Simulation summary

ZrBr [No. 166], +2.4% (0001) biaxial strain, out-of-plane dimension fixed / PBE+D3(BJ) / mean Fermi velocity 1.607 10⁵ m/s / energy relative to the unstrained cell 11.95 meV/atom / mean in-plane stress, positive in tension 3.193 GPa
CoAg3 [No. 25], [100] axis strained by +3%, remaining dimensions unchanged / PW91 (remark: doubtful) / mean Fermi velocity 2.548 10⁵ m/s
CuAl3 [No. 166], +1.5% (11-20) biaxial strain, out-of-plane dimension fixed / PBE (remark: doubtful) / mean Fermi velocity 10.30 10⁵ m/s / mean in-plane stress, positive in tension 2.750 GPa
Nb3Sn [No. 221] / r2SCAN (remark: doubtful) / mean Fermi velocity 3.045 10⁵ m/s
CoAgZn2 [No. 123], (001) biaxial strain, ε = +0.5% / PBE / mean Fermi velocity 4.908 10⁵ m/s
Fe2CoNi [No. 123] / rSCAN (remark: doubtful) / mean Fermi velocity 2.915 10⁵ m/s
Mn2SSe [No. 187] / PBE / mean Fermi velocity 2.991 10⁵ m/s / largest spin moment on one atom 3.726 μB
Ag3In [Pm-3m], on the lattice of Cd3In / WC (remark: doubtful) / mean Fermi velocity 11.01 10⁵ m/s
TaNbC2 [No. 123], at the lattice parameters of TaNbN2 / PBEsol (remark: doubtful) / mean Fermi velocity 8.976 10⁵ m/s
CdAg [Pm-3m], on the lattice of MgAg / optB88-vdW (remark: doubtful) / mean Fermi velocity 14.78 10⁵ m/s
Ag2CuSn [No. 156] / PBEsol (remark: doubtful) / mean Fermi velocity 9.204 10⁵ m/s
dhcp Au / PBE (remark: doubtful) / mean Fermi velocity 13.08 10⁵ m/s